First-principles data

Mg7Sb (space group P-6m2) / LDA / cell volume per atom: 21.7 A^3/atom
VIr2Ga (space group Fm-3m) / PBEsol / cell volume per atom: 13.8 A^3/atom